At the r²SCAN level, CoRu3Ni4 [P4/mmm] (remark: doubtful: the cell isn't fully relaxed) shows a calculated band gap of 0.00 eV.
According to HISS, PbZn₄S₂Se₃ [R3m, No. 160] (remark: without LO-TO splitting) has a top zone-centre optical mode of 340 cm^-1.
At the GGA-PBEsol level, ZrIr₂Pd [P4/mmm, No. 123] shows a calculated band gap of 0.00 eV.
At the PBEsol+D3(BJ) level, caesium nitrite [Cm, No. 8] (remark: doubtful) shows a me* of 6.59 m₀.
According to rVV10, LaYBiTe [Cm, No. 8] has a DOS near EF (about ±0.4 eV) of 0.520 states/eV per atom.
According to HSE, anticotunnite dilithium oxide (+1% strain along the [010] axis, no transverse cell relaxation) has a calculated direct gap Eg,dir of 7.385 eV.
According to r²SCAN, ordered Hf₀.₇₅Ti₀.₂₅C [Pmmm, No. 47] (remark: without LO-TO splitting) has a top zone-centre optical mode of 717 cm^-1.
At the GGA-PBEsol level, Zn2Ga3AlO8 [R-3m] (-1.5% biaxial strain in the (0001) plane) shows a strain energy per atom of 5.769 meV per atom and a mean in-plane stress (negative in compression) of -6.199 GPa.
At the PBEsol+DMFT level, aluminium orthovanadate [Cmcm, No. 63] shows a largest local d moment surviving at long times in the paramagnet of 0.000 μ_B and a max. d-shell μ_inst of 1.474 μ_B.
At the GGA-PBEsol level, scandium orthovanadate [P2/c, No. 13] shows a lowest Γ-point phonon frequency excluding acoustic modes (imaginary reported as negative) of 91.61 cm^-1, a direction-averaged optical dielectric constant of 6.789, a lattice thermal conductivity (κxx + κyy + κzz)/3 at 300 K of 4.148 W/(m·K), a κl,avg (300 K, no isotope scattering) of 4.149 W/(m·K) and a mean long-wavelength refractive index of 2.606.
According to rVV10, Sn₂TaSe₄Te₂ [C2/m, No. 12] has a lowest Γ-point phonon frequency excluding acoustic modes (imaginary reported as negative) of -76.69 cm^-1.
According to r²SCAN, BaTaNbO₆ [Cm, No. 8] (uniaxial strain ε = +0.75% along [001]) (remark: without LO-TO splitting) has a top zone-centre optical mode of 849 cm^-1.
At the HSE level, Ta₂GaC [R3m, No. 160] (remark: doubtful: it includes the strain energy of another functional's geometry) shows a formation enthalpy of -0.65 eV per atom.
According to MACE-MPA-0 (machine-learned potential), LiLa2TaS4O2 [P1] has an average volume per atom of 20.5 Å³/atom.
According to LDA, Cu₂ZnSnSe₃S [Cm, No. 8] (keeping the Cu₂CdSnSe₃S lattice) has a calculated band gap of 0.00 eV. Experimentally, Cu2ZnSn(S0.25Se0.75)4 (alloy, kesterite, I-4) has an optical gap of 1.1 eV (film, solar cell absorber, S/(S+Se) ratio by EDS, external quantum efficiency).
According to B3PW91, Li₂RaGeSe₄ [I4̄2m, No. 121] (-1.6% isotropic strain within the (001) plane) has a calculated band gap of 2.85 eV.